Calculated properties

Q: What does r2SCAN meta-GGA give for a Hf-on-Zr substitution in Zr₄H₇O in P4̄3m (site fraction 1/8) (remark: doubtful)?
A: The density of states within about 0.4 eV of the Fermi level is 0.284 states/eV per atom.

Q: What does DFT (PBEsol) give for NbTaCN in R3̄m?
A: The lattice constant a is 3.128 Å, the lattice constant c is 30.68 Å, the density is 11.49 g/cm³, the mean distance to the nearest neighbour is 2.184 Å and the shortest distance between two atoms is 2.148 Å.

Task: estimate the DFT (PBE) result for Al₂ScN₃ in Cc.
Answer: mean distance from Al to its 4 nearest neighbours 1.916 Å

Q: What does r2SCAN meta-GGA give for the (010) surface of TiPtSi2 in Pmc21 (9.4 Å film) (remark: doubtful: it includes the strain energy of another functional's geometry)?
A: The surface energy is 1.37 J/m².

Q: What does r2SCAN meta-GGA give for Ni₂PtCo₃Fe₂ in Pmmm (remark: doubtful: it includes the strain energy of another functional's geometry)?
A: The energy of formation is -0.13 eV per atom.

Q: What does MACE-MPA-0 (machine-learned potential) give for Ga4AsP3 in P-43m?
A: The volume is 21.5 Å³ per atom.

Q: What does PW91 give for the (110) face of thortveitite-type indium disilicate (15.4-Å-thick slab)?
A: The electron affinity is 4.74 eV.

When TiO2 (rutile, P42/mnm) is measured, the electron affinity is 3.9 eV (approximate).
Q: What does DFT (PBEsol) give for the (100) face of rutile titanium dioxide in P4₂/mnm (6.9-Å-thick slab)?
A: The electron affinity is 5.63 eV.